Calculated properties

[PBEsol ΔSCF on r2SCAN+rVV10 geometries] amorphous SiO2 slab with 2.1 –OSiMe3/nm² and 2.1 OH/nm² on its surface, F atom (bonded to Hf; one of 4 alike) of intact adsorbed HfF4, areal coverage of 0.69 per square nanometer (remark: its lab check passed, but had no case like this; one small patch, and a learned potential made the glass; the surface is metastable, as it has a lower form): binding energy E_b of the fluorine 1s level with respect to the vacuum level of the surface without adsorbates (calibrated to one measured line) = 689.56 eV
[r2SCAN+rVV10] perovskite-type PbTiO3 in which zirconium replaces 1 of the titanium atoms in 8 formula units, at equilibrium lattice parameters (remark: not checked against measurements; functionals give different forms of the perovskite cell): ΔE_f w.r.t. 0.875 PbTiO3 + 0.125 PbZrO3 (both perovskite) = 23.3 meV per formula unit
[r2SCAN+rVV10] bare In0.5Ga0.5As(110) following chlorine adsorption, 16.5 × 10¹⁴ cm⁻² Cl added, periodic surface cell, 1.46 nm² in area (remark: a rebuilt layer, which a real surface needn't reach; the alloy is an ordered stand-in; this method missed its lab check on level shifts): ΔE_vac vs. the unmodified surface (referenced to the potential deep in the slab) = 1.94 eV
[ωB97M-V/SMD//B3LYP-D4] rupture by the aqueous HF2⁻ anion of the silicon-silicon bond in the Si(OSiH3)(SiH3)2-SiH3 cluster used to model silicon covered by its native oxide, plus 3 explicit H2O, etchant conc. 1 M, proceeding associatively (remark: this method missed its lab check): relative Gibbs energy of the pre-reactive complex (25 °C, separated reactants as zero) = 31.8 kJ mol⁻¹, free energy of TS1 with respect to the isolated reactants at 25 °C (Si–F formation with 2 H transfers) = 50.6 kJ mol⁻¹, Gibbs free energy of the first intermediate (adduct) relative to the separated reactants at 25 °C = 42.3 kJ mol⁻¹, Gibbs energy of the 2nd intermediate with respect to the infinitely separated reactants at 25 °C (bond ruptured, new group attached to the centre) = 74.2 kJ mol⁻¹, relative free energy of the product complex (PC) at 25 °C, with the sum of the isolated reactants set to zero = -92.7 kJ mol⁻¹
[harmonic transition-state theory on r2SCAN+rVV10//rev-vdW-DF2] Rh(cyclo-CCHCHCHCH)(C2H4)2* → Rh(C2H4)2* + cyclo-CCHCHCHCH* on Rh(100) (remark: the same calculation in rev-vdW-DF2 missed its lab check on barriers; an adsorbate's ring lies on the surface, and has nearly left its metal; the saddle has no imaginary mode on a rigid slab): log₁₀ of the forward rate constant k_f (s⁻¹) at 200 °C = 7.1, log₁₀ of the forward rate constant k_f (s⁻¹) at 300 °C = 8.1, log₁₀ of the forward rate constant k_f (s⁻¹) at 400 °C = 8.8
[HSE06 on r2SCAN geometries] a-InGaZnO (In:Ga:Zn = 3:1:2), In atom (bonded to 6 O; 2.61 Å from the defect) at interstitial H (charge -1; as a hydroxyl; nearest metals Ga at 2.4 Å, Ga at 2.5 Å, In at 2.6 Å, In at 2.7 Å and Zn at 3.2 Å) (remark: such values missed their lab check, which had only other elements; a learned potential made the glass; it may ionize in a larger cell; metals trap two of the electrons, and in HSE06 such forms are almost never as stable as charge +1): ¹¹⁵In NMR quadrupolar coupling parameter C_Q = -229 MHz
[r2SCAN] ditantalum carbide (P-3m1, trigonal), vacancy-assisted Bi migration, on the Ta sublattice, in a pair with one Ta vacancy (remark: not checked against measurements): solute–vacancy binding energy (positive = attractive) = 2.88 eV
[LAK on r2SCAN geometries] F-43m InP with [As_P] = 1.2×10²¹ cm⁻³ (6.25% of P sites), neutral dopant repeated periodically, cell clamped at the dopant-free r2SCAN+rVV10 lattice, SO coupling ignored (remark: the same calculation in HSE06 missed its lab check): calculated dopant-induced band-gap change ΔE_g between host-derived band edges = -0.032 eV